Simulation summary

crystal; symmetry; system; method; remark; result
NH adlayer on the Mo(111) surface; -; surface cell area 1.2 nm²; RPBE//rev-vdW-DF2; "the surface itself rearranges; at best metastable in rev-vdW-DF2"; mean formation energy per adsorbate (15.0 per nm², against NH3(g) and H2(g)) 0.08 eV
elementary step CH3OH* + * → CH3* + OH* on tetragonal WSi2(112) with Si termination; -; -; optB88-vdW//rev-vdW-DF2; "the same calculation in rev-vdW-DF2 missed its lab check; a structure isn't fully relaxed"; "activation barrier from the adsorbed reactant 0.74 eV; energy of the transition state relative to the gas-phase reactant 0.03 eV"
gaseous MoOI2; -; name: diiodooxomolybdenum; B2GP-PLYP-D3(BJ)//ωB97X-D3(BJ); "not checked against measurements; probably a little low, as the bonds to iodine come out too short"; "vertical electron affinity 2.11 eV; anion vertical detachment energy 2.24 eV"
α-cristobalite SiO2(101) with 4.9 single silanols per nm²; -; "band of the bend of OH bonded to Si (mixed with the Si-O stretch of OH bonded to Si; 3 modes per cell) at the reacting site after the step O-H* + HfCl4 → O-HfCl3* + HCl, 1.6 nm² cell"; r²SCAN+rVV10; "the product may have lower forms; less sure, as it couples to atoms that were held"; share of the named motion in the band 69 %
a-HfO2 with an OH site density of 6.7 sites/nm²; -; "tricarbonyl(trimethylenemethane)ruthenium adsorbed on a full inhibitor layer of trimethoxy(propyl)silane (bound by Si(nPr)(OMe)3 + H* → SiC5H13O2* + CH4O; 2.5 per nm²), less one molecule per cell,, lateral cell area 1.19 nm², under 10 Pa of gas"; transition-state theory on optB88-vdW//r²SCAN+rVV10; "not checked against measurements; one patch of a glass that a learned potential made; with estimated vibrations"; log10 of the equilibrium fractional coverage by the intact molecule, ignoring reactions (250 °C) -5.8
α-molybdenum disilicide; I4/mmm, No. 139; single-crystalline, specularity parameter p = 0, average over crystal orientations; r²SCAN + SOC + a Boltzmann size-effect model; "not checked against measurements; its bulk resistivity comes from a calculation that missed its lab check"; "thin-film resistivity at 295 K (5 nm thick) 70.3 μΩ cm; thin-film resistivity at 295 K (10 nm thick) 45.3 μΩ cm; thin-film resistivity at 295 K (20 nm thick) 31.3 μΩ cm; thin-film resistivity at 295 K (50 nm thick) 22.0 μΩ cm"
Lu-substituted wurtzite AlN (8.33% cation-site substitution); -; (0001)-oriented film at +3% epitaxial strain, biaxial, one Al44Lu4N48 special quasirandom structure, uniform switching through the hexagonal layered (h-BN-type) phase; r²SCAN+rVV10; not checked against measurements; "switching barrier 195.5 meV per formula unit; energy of the reversed state relative to the start, with the dopants left in place 0.3 meV per formula unit; spontaneous polarization (half the charge switched along c) 112.9 μC/cm²"
diamond cubic Si; Fd-3m; Bi on Si's site next to N on Si's site, charge 0, atom: N with 3 Si at 1.84 Å, part of the defect; r²SCAN ΔSCF; "such values missed their lab check; one k-point can split like atoms by about 0.3 eV"; "core-level N 1s binding-energy shift (relative to N on Si's site at charge -1) 0.40 eV; initial-state part of the N 1s shift (relative to N on Si's site at charge -1) 0.39 eV; final-state (screening) part of the N 1s shift (relative to N on Si's site at charge -1) 0.01 eV"
a-InGaZnO4 with an OH site density of 6.9 sites/nm²; -; reaction aniline → NHPh* + H* (by N-H scission), lateral cell area 1.16 nm², under 10 Pa of gas; transition-state theory on optB88-vdW//r²SCAN+rVV10; "r2SCAN+rVV10 missed its lab check on sticking probabilities; one patch of a glass that a learned potential made; the product can fall back, so it assumes a further step that takes 1 s; the slab has a lower form; with estimated vibrations"; "log10 of the net rate per site in s⁻¹, ignoring competing reactions (150 °C) 1.1; log10 of the net rate per site in s⁻¹, ignoring competing reactions (250 °C) -1.8; log10 of the net rate per site in s⁻¹, ignoring competing reactions (350 °C) -3.7; log10 of the net rate per site in s⁻¹, ignoring competing reactions (450 °C) -5.1"
a Ge dangling bond (backed by three O) near the interface of nitrided GeO2 on Ge(001); -; 5.1 Å into the amorphous GeO2 from interface 1, total charge 0, reaction: Ge• + H2 → Ge-H + H; r²SCAN+rVV10; "one path at one site in one model; not checked against measurements"; "energy of the initial state relative to the neutral dangling bond alone and H2 in the gas -0.04 eV; reaction energy from separated reactants to separated products 1.05 eV"
CH2C(O)CHCCHC(ads) → CCHCCHCO(ads) + CH2(ads) on Ir(111); -; -; optB88-vdW//rev-vdW-DF2; not checked against measurements; reaction energy (each species adsorbed separately) 0.20 eV
gas-phase reaction MoCpH(CO)3 + NH3 → MoH(NH2)(CO)3 + CpH; -; -; ωB97M(2)//PBE0-D3(BJ); "not checked against measurements; the saddle lies below the separated products; the barrier from the reactants' complex may be much higher"; activation enthalpy at 298 K (one step, from separated reactants) 215.0 kJ/mol
ZrBeSi; P63/mmc; r2SCAN structure; HSE06 + Boltzmann transport with a constant mean free path; the same calculation in r2SCAN missed its lab check; "apparent carrier density from the size of the mean Hall coefficient at 295 K 0.451 ×10²² cm⁻³; Hall mobility at 295 K per nm of mean free path 3.08 cm²/(V s)"
fluorinated (0001) face of wurtzite-structure ZnO bearing 5.6 fluorine bridges per square nanometer, plus 2 fluorine atoms in place of each of 3.7 oxygen atoms per square nanometer; -; reaction O(surface) + F2(g) → 2 F(surface) + 1/2 O2(g), 1.08 nm² surface cell; RPBE//r²SCAN+rVV10; "not checked against measurements; the polar slab has an unscreened field"; mean reaction energy (from zero up to this coverage) -4.29 eV
Ti(CH3)(NH2)Cl3* fragmentation step giving Ti(CH3)Cl3* + NH2* on a TiN(100) slab with an N/Ti mixed termination; -; -; rev-vdW-DF2; this method missed its lab check; activation barrier from the adsorbed reactant 1.15 eV
Hf-doped SrTiO3 perovskite (2 Hf replacing Ti per 8 f.u.); -; one quasi-random cell, stress-free, space group Cc, pseudocubic axes a ≤ b ≤ c, single domain at 0 K and fixed strain; DFT (PBEsol); "the same calculation in r2SCAN+rVV10 missed its lab check; a very soft mode makes the permittivity uncertain along one axis; functionals give different space groups; the cell is polar, so this may be a frozen ferroelectric's response; omits the quantum motion that keeps real SrTiO3 non-polar"; "mean static permittivity 148; static permittivity along a 196; static permittivity along b 196; static permittivity along c 49.8"
gas-phase metathesis of TaBr5 with SiH3N(CH3)2 to form Ta(N(CH3)2)Br4 and SiH3Br; -; -; PBE0-D3(BJ)//ωB97X-D3(BJ); not checked against measurements; activation enthalpy at 298 K (from separated reactants, singlet path) 16.7 kJ/mol
the gas-phase ion-pair formation e⁻ + OsCl4 → OsCl3⁺ + Cl⁻ + e⁻; -; -; ωB97M-V//ωB97X-D3(BJ); "not checked against measurements; a ground state's spin is unsure"; thermochemical threshold energy at 0 K 8.02 eV
gas-phase dissociation OtBu → Me2CO + CH3; -; parent molecule: tert-butoxyl radical; PBE0-D3(BJ)//ωB97X-D3(BJ); not checked against measurements; bond dissociation energy at 0 K 0.19 eV
free-standing ZrO2 slab (parent phase: polar orthorhombic Pca21, orientation: (110), cation layers: 8); -; bulk polarization along c, pristine surfaces; HSE06 on r²SCAN+rVV10 geometries; "not checked against measurements; the k-mesh can miss a band edge"; "ionisation energy (mean of both faces) 6.50 eV; electron affinity (mean of both faces) 1.44 eV; theoretical band gap (counting any surface states) 5.07 eV"
a single Cu adatom at a B step (with a triangular microfacet), with Sb in every second site of its edge, of Cu(111); -; -; r²SCAN+rVV10; "this method missed its lab check on metal adatoms; the adatom is metastable, as it's lower once it enters or rearranges the surface; the added element's arrangement is assumed"; adsorption energy at the step's foot, from the free atom (negative if bound) -3.618 eV
Si–H bond oxidation in SiHF2-H by aqueous HO2⁻; -; 3 extra explicit H2O, [etchant] = 1 M, multistep oxidation pathway; r²SCAN-D4/SMD//B3LYP-D4; "this method missed its lab check; in ωB97M-V/SMD it lies below a neighboring minimum, so is no barrier from that side"; Gibbs energy of the second transition state relative to the separated reactants (2 H transfers, 25 °C) -9.2 kJ/mol
GaHI → GaI + H (gas phase); -; -; r²SCAN-D4//ωB97X-D3(BJ); not checked against measurements; bond dissociation energy at 0 K 1.21 eV
gas-phase dissociative ionization e⁻ + Si(OH)(OEt) → Si(OEt) + OH⁺ + 2 e⁻; -; -; CCSD(T)//ωB97X-D3(BJ); not checked against measurements; thermochemical threshold energy at 0 K 18.26 eV